First-principles data

crystal & symmetry & case & lab value & method & remark & result \\
\hline
fluorite-type strontium chloride & - & -2.4% strain along [110], no Poisson relaxation & - & rVV10 & - & energy relative to the unstrained cell 3.023 meV/atom; uniaxial stress, positive in tension -1.446 GPa \\
hcp argon & No. 194 & external pressure of 2 GPa & Ar (fcc, Fm-3m) at ambient pressure: band gap = 14.15 eV & GW (G0W0@r2SCAN) & - & calculated smallest direct gap 13.44 eV \\
ZnTi2Hf & No. 123 & - & - & DFT (r2SCAN) & - & resistivity times mean free path, ρλ (along c) 15.03 10⁻¹⁶ Ω m² \\
RbCsO2Cl & No. 8 & - & - & HSEsol+SOC & - & volume 28 Å³/atom \\
Zn2Cu2MgSr & No. 164 & - & - & DFT (PBEsol) & - & lowest optical phonon at the zone centre (negative if imaginary) 83.28 cm⁻¹ \\
magnesium boron nitride & No. 194 & - & - & DFT (PBEsol) & - & static permittivity 9 \\
Al2CuPt & No. 67 & - & - & PET-MAD-S 1.6 (machine-learned potential) & - & lowest optical phonon at the zone centre (negative if imaginary) 51.54 cm⁻¹ \\
Zn3Y2Mn & P4/mmm & - & - & DFT (PBEsol) & - & lattice constant a 3.321 Å; lattice constant c 10.22 Å; density 6.321 g/cm³; mean distance to the nearest neighbour 2.805 Å; mean distance from Zn to its 12 nearest neighbours 3.006 Å \\
PdMn2Cr & No. 225 & - & - & MACE-MPA-0 (machine-learned potential) & - & energy of formation -0.1 eV/atom \\
InPdBa & No. 187 & - & - & DFT (r2SCAN) & without LO-TO splitting & top optical phonon 153 cm-1 \\
InGa2NSb2 & Cm & - & - & hybrid DFT (HSE06) & - & density of states within about 0.2 eV of the Fermi level 0.088 states/eV per atom \\
NbN & Pm-3m & - & NbN (cubic, Fm-3m): density = 8.47 g/cm³ (298 K) & DFT (r2SCAN) & - & density 6.970 g/cm³; mean distance to the nearest neighbour 2.122 Å; lattice constant a 4.244 Å; mean distance from the N site to its 4 nearest neighbours 2.122 Å \\